Simulation summary

Task: estimate the TASK result for silicon on the carbon site near the interface of SiO2 with the polar faces of 4H-SiC (model 3) (in 4H-SiC, 5.8 Å from interface 2 on the C face (000-1) facing SiO2, bonded to 4 Si) (remark: one site in one model; shallow levels aren't counted).
Answer: stable charge with the Fermi level at the VBM of 4H-SiC 1 e and stable charge with the Fermi level at the CBM of 4H-SiC 0.00 e

Task: estimate the r2SCAN+rVV10 result for Y-substituted Pbca HfO2 (antipolar orthorhombic), Y/(all cations) = 6.25%, compensating O vacancy site fraction = 1.56% (film constrained in plane to the (001) net of the polar phase, biaxially strained by 0%, own lowest-energy orientation, alloy modeled by one Hf30Y2O63 SQS) (remark: not checked against measurements).
Answer: shortest edge of the pseudocubic cell 5.034 Å, middle edge of the pseudocubic cell 5.062 Å and longest edge of the pseudocubic cell 5.245 Å

Task: estimate the r2SCAN+rVV10 result for wz-ZnO with a cation-site Cd concentration of 8.33% (film orientation (0001), biaxial strain +2%, one Zn44Cd4O48 SQS, switching path: uniform, via layered hexagonal) (remark: this method missed its lab check; real films switch at far lower fields).
Answer: intrinsic coercive field from the path's steepest slope (forward) 18.5 MV/cm and intrinsic coercive field from the path's steepest slope (backward) 18.6 MV/cm

Task: estimate the B2GP-PLYP-D3(BJ)//ωB97X-D3(BJ) result for the gas-phase dissociative electron attachment e⁻ + Ru(vtms)(CO)3 → Ru(CO)3⁻ + SiMe3(vinyl) (vtms: vinyltrimethylsilane) (remark: not checked against measurements).
Answer: thermochemical threshold energy at 0 K -0.15 eV

Task: estimate the r2SCAN+rVV10 result for the band of the rock of NH2 bonded to two Rh (2 modes per cell) at the reacting site after the step N2H4 → NH2* + NH2* (N2H4 dissociates at its N-N bond) on bare Rh(111) (1.0 nm² cell) (remark: such values missed their lab check in r2SCAN+rVV10; the product may have lower forms).
Answer: harmonic wavenumber (intensity-weighted mean) 643 cm-1 and harmonic wavenumber with D in place of H 480 cm-1

Q: What does DFT-PBEsol give for interstitial Mn in HfSiO4 (I41/amd) (in the lowest form on its migration path) (remark: not checked against measurements)?
A: The relaxation volume (charge +3, Fermi level at the valence band top) is 10.9 Å³ and the relaxation volume (charge +3, Fermi level at the conduction band bottom) is 21.9 Å³.

Q: What does RPBE//rev-vdW-DF2 give for CH3CH(CH3)OH* → CH3C(CH3)OH* + H* on Mo(110) precovered with 1.8 CH2CHCHCH2/nm² (surface cell area 1.12 nm²) (remark: the layer has a lower arrangement that the search missed; any barrier to entering the layer is left out)?
A: The energy of the transition state relative to the gas-phase reactant is 1.33 eV.

Q: What does r2SCAN+rVV10 give for Hf(NMe2)4 adsorbed on fluorinated monoclinic ZrO2(001), with 7.5 bridging F per nm² (coverage 0.93 per nm², intact)?
A: The net Bader charge on the adsorbate is 0.28 e and the vacuum level shift on adsorption is -1.04 eV.

Q: What does DFT (r2SCAN) give for polar o-ZrO2 co-doped on the cation sublattice with Ga (9.38%) and V (9.38%) (unstressed, one Zr26Ga3V3O64 special quasi-random structure, single-domain, long axis labelled 1, positive 3 along the polarization relative to the fluorite parent phase) (remark: not checked against measurements; the polar phase is strongly distorted)?
A: The piezoelectric constant e33 is -1.24 C/m², the piezoelectric constant e31 is -4.27 C/m², the piezoelectric constant e32 is -2.07 C/m², the piezoelectric constant e15 is -1.00 C/m² and the piezoelectric constant e24 is 0.74 C/m².

Task: estimate the DFT (r2SCAN) result for orthorhombic disilicon dinitride oxide (#36) (sinoite-type structure with c < b < a, uniaxial tensile loading along [100], all other stress components relaxed to zero).
Answer: transverse strain (along [010], at 1% tensile strain) -0.3 %, transverse strain (along [010], at 2.5% tensile strain) -0.8 %, transverse strain (along [010], at 5% tensile strain) -1.6 %, transverse strain (along [010], at 7.5% tensile strain) -2.5 %, transverse strain (along [010], at 10% tensile strain) -3.4 % and transverse strain (along [010], at 12.5% tensile strain) -4.3 %

Q: What does transition-state theory on HSE06-D3(BJ)//r2SCAN+rVV10 give for the reaction O-H* + Mg(EtCp)2 → O-Mg(EtCp)* + EtCpH (first ligand exchange) on hydroxylated α-cristobalite SiO2(101) (single silanols, 4.9 OH/nm²) (1.63 nm² supercell) (remark: r2SCAN+rVV10 missed its lab check on barriers; the products lie above the transition state)?
A: The log10 of the rate constant of crossing the barrier in s⁻¹ (from the adsorbed state, 100 °C) is 10.0, the log10 of the rate constant of crossing the barrier in s⁻¹ (from the adsorbed state, 200 °C) is 10.6, the log10 of the rate constant of crossing the barrier in s⁻¹ (from the adsorbed state, 300 °C) is 11.0 and the log10 of the rate constant of crossing the barrier in s⁻¹ (from the adsorbed state, 400 °C) is 11.2.

Q: What does rev-vdW-DF2 give for substitutional Nb at the Al site 4.2 Å below the Al/Ni-terminated NiAl(110) surface?
A: The height of Nb above the clean surface's top atoms is -4.11 Å, the displacement of Nb from the lattice site is 0.06 Å, the distance from Nb to the nearest Ni is 2.51 Å, the distance from Nb to the nearest Al is 2.90 Å, the Bader charge of Nb is 0.96 e and the largest displacement of a host atom is 0.09 Å.

Task: estimate the hybrid DFT (HSE06) result for tetragonal (P42/nmc) ZrO2:Al,Cl with Al at a cation-site fraction of 3.12% and Cl at an anion-site fraction of 1.56% (zero stress, one Zr31AlO63Cl special quasirandom structure (SQS)) (remark: not checked against measurements).
Answer: mean optical permittivity 4.69

Q: What does HSE06 on r2SCAN geometries give for an O atom (bonded to 4 In; 3.97 Å from the defect) at interstitial H (charge +1; as a hydroxyl; nearest metals Ga at 2.6 Å, In at 2.6 Å, In at 2.8 Å, In at 3.0 Å and In at 3.3 Å) in amorphous In-Ga-Zn oxide (In:Ga:Zn = 4:1:1) (remark: such values missed their lab check; a learned potential made the glass; the structure isn't a minimum in HSE06; includes a lasting rearrangement of the glass)?
A: The quadrupole coupling C_Q of ¹⁷O is 2.47 MHz.

Q: What does harmonic transition-state theory on r2SCAN+rVV10//rev-vdW-DF2 give for the reaction Co(Me-amd)2* + H* → Co(Me-amd)* + HMe-amd* on Si-terminated CoSi2(111) precovered with 8.1 H per nm² (1.49 nm² cell, HMe-amd: N,N'-dimethylacetamidine, Me-amd: N,N'-dimethylacetamidinate) (remark: the same calculation in rev-vdW-DF2 missed its lab check on clean surfaces' barriers; it may split as it lands; the layer has a lower arrangement that the search missed; may be too fast, as any rise to the separated fragments isn't counted)?
A: The log10 of the forward rate constant in s⁻¹ (200 °C, per site at unit coverages) is 2.5, the log10 of the forward rate constant in s⁻¹ (300 °C, per site at unit coverages) is 4.3 and the log10 of the forward rate constant in s⁻¹ (400 °C, per site at unit coverages) is 5.6.

Task: estimate the r2SCAN ΔSCF on HSE06 geometries result for a Ga atom (bonded to 3 N at 1.91 to 1.93 Å and 1 Cl at 2.46 Å; bonded to the added Cl; 0.8 Å into the GaN from the interface at the Ga face (0001) of GaN) at a Ga dangling bond (backed by three N) with added Cl (charge 0; 0.1 Å into the amorphous SiO2 from the interface at the Ga face (0001) of GaN) in a stack of SiO2 on the polar planes of GaN (remark: atoms' shifts narrowly missed their lab check; one small model of the interface).
Answer: core-level Ga 2p binding-energy shift (relative to the same atom without the defect) 1.19 eV

Q: What does rev-vdW-DF2 give for Rh(CH2CHCH2)(CO)2 on the Si-terminated RhSi(011) surface (MnP type, axes b < a < c) with a precoverage of 7.6 Cl per nm² (surface cell area 1.58 nm²) (remark: a rough estimate, and no saddle)?
A: The energy to press the molecule through the layer, relative to the gas is 0.31 eV.

Task: estimate the r2SCAN+rVV10 result for the reaction AsH2C(CH3)3(g) + CH3* → AsHC(CH3)3* + CH4(g) (exchange with a surface group; the molecule's H atom bonds to the surface group's C atom, and the rest of the molecule stays on the surface) at a surface Ga atom on otherwise clean GaAs(110) surface (H* on an As next to the site, 1.35 nm² cell).
Answer: zero-point correction to the activation barrier (from the adsorbed state) -0.08 eV, zero-point correction to the transition-state energy (relative to the separated reactants) -0.06 eV, zero-point correction to the adsorption energy before reaction 0.01 eV and zero-point correction to the reaction energy (from the separated reactants to the separated products) 0.03 eV

Task: estimate the rev-vdW-DF2 result for the band of the bend of OH bonded to Ga and In (mixed with the bend of OH bonded to two Zn; the 3rd highest in wavenumber of 4 such; one mode per cell) at the reacting site after the step O-H* + WF6 → O-WF5* + HF on OH-terminated amorphous InGaZnO4 (6.9 OH nm⁻²) (cell area 1.2 nm²) (remark: not checked against measurements; one small patch, and a learned potential made the glass; the product may have lower forms).
Answer: infrared intensity (per cell, field normal to the surface) 5.9 km/mol

Task: estimate the hybrid DFT (HSE06) result for an O vacancy with added N near the interface of Al2O3 on cation-terminated In0.5Ga0.5As(001) (0.1 Å into the In0.5Ga0.5As from interface 1, the upper cation-terminated (001) face of In0.5Ga0.5As against Al2O3) (remark: one site in one model; shallow levels aren't counted; includes a wider rearrangement of the stack).
Answer: stable charge with the Fermi level at the VBM of In0.5Ga0.5As 1 e and stable charge with the Fermi level at the CBM of In0.5Ga0.5As -1 e

Task: estimate the DFT-PBEsol result for diffusion of Ti along the coincidence interface between Ir(111) and N-terminated TiN(111) (16:13 surface unit cells, twist angle 13.9°, in-plane strain in TiN of 0.8% and 0.8%) (remark: the same calculation in r2SCAN missed its lab check; an idealized interface).
Answer: activation energy including any defect formation (along [-101]) 2.50 eV, activation energy including any defect formation (along [1-21]) 2.50 eV, activation energy in the easiest direction minus the bulk's -2.30 eV and activation energy in the easiest direction minus the bulk's, plus the segregation energy -4.14 eV

Q: What does DFT (r2SCAN) give for diffusion of the interstitial H along the (11-22) twin boundary in WC-type TaN (remark: not checked against measurements)?
A: The segregation energy from the same defect in bulk TaN (negative if bound) is -1.51 eV.

Task: estimate the LAK on r2SCAN geometries result for an O atom (bonded to 1 In, 1 Ga and 1 Zn at 1.85 to 2.03 Å) in amorphous multicomponent oxide with In, Ga and Zn cations in a mole ratio of 3:2:1 (defect-free, melt-quenched sample 6) (remark: such values missed their lab check; a learned potential made the glass).
Answer: quadrupole coupling C_Q of ¹⁷O 5.11 MHz

Task: estimate the r2SCAN+rVV10 result for one Se atom on free-standing graphene with a divacancy whose 4 rim atoms each carry one H (landing-site geometry).
Answer: distance from the sheet's mid-plane 2.24 Å, Bader charge of Se -0.03 e, magnetic moment in the PAW sphere of Se 0.00 μB, shortest distance from the guest Se to the sheet's C 2.02 Å, largest displacement of an atom of the sheet 0.33 Å and net spin moment 0.00 μB